[r2SCAN+SOC] alpha-molybdenum diboride(112̄0) surface, 10.6 Å thick: average DOS within approximately ±0.2 eV of the Fermi level = 0.477 states/eV per atom
[DFT-PBEsol] tetragonal K₂HgO₂(1 0 0) surface (space group No. 139), 7.8 Å thick: IP = 2.9 eV
[DFT-PBE] cubic ordered Mg₀.₅Zn₀.₅Al₂O₄ (space group No. 216) (remark: doubtful: it includes the strain energy of another functional's geometry): E_form = -2.8 eV atom⁻¹
[DFT-HSE06] trigonal ordered InAs₀.₅Sb₀.₅(112̄0) surface (space group No. 156), 8.9 Å thick: IP = 5.3 eV
[DFT-PBE] monoclinic VMoNi₄(1 1 0) surface (space group No. 12), 7.4 Å thick: specific surface energy = 2.8 J/m2
[DFT-r2SCAN] tetragonal Nb₂CrB₂ (space group No. 127): average DOS within approximately ±0.4 eV of the Fermi level = 0.319 states/eV per atom
[r2SCAN+rVV10] zircon-type scandium(III) phosphate(1 1 0) surface (space group No. 141), 7.0 Å thick: CBM depth below vacuum = 3.5 eV
[DFT-PBE] rhombohedral PtCoOSe(112̄0) surface (space group No. 160), 4.7 Å thick: specific surface energy = 0.6 J/m2
[DFT (LDA)] beta-elemental tin(1 1 0) surface (space group No. 141), 16.5 Å thick (remark: doubtful: it includes the strain energy of another functional's geometry): specific surface energy = 0.7 J/m2; vs measured: Sn (I41/amd): mean surface energy 0.68 J/m² (solid at melting point)
[r2SCAN+D3(BJ)] orthorhombic SiP (space group Cmc21), sheet, 1 layer: E_form = -0.1 eV atom⁻¹
[PET-OMAD-S+D3(BJ) (machine-learned potential)] monoclinic ordered Mg₀.₅Zn₀.₅Cl₂ (space group No. 12) (remark: without LO-TO splitting): highest Γ-point phonon frequency = 333 cm-1
[DFT-PBE] monoclinic ordered Zr₀.₅Ti₀.₅O₂(1 0 0) surface (space group No. 5), 4.9 Å thick: CBM depth below vacuum = 4.1 eV
[DFT-PBE] Sc6InAlN8 (space group Pmmm), neutral Sc vacancy (site 1 of 3), 32-atom cell, from the pure elements: energy of formation = 8.5 eV
[PBE+D3(BJ)] HfSnS4 (space group P-3m1), Al substituting for Hf, 25% Al: a = 3.625 Å, unit-cell parameter c = 11.33 Å, mean dopant–neighbour distance over the 6 closest atoms = 2.453 Å, change in average atomic volume = -2.877 %
[DFT-PBEsol] Si (space group I-43m), P substituting for Si (site 2 of 4), 2.17% P (remark: doubtful: the moment doesn't fit the electron count, so bands are partly filled on this k-mesh): net magnetic moment of the simulation cell (spin only) = 0.756 μ_B, maximum local spin moment = 0.007 μ_B
[DFT-PBE] FeCo3PdNi3 (space group P4mm): net spin moment = 1.3 μB/atom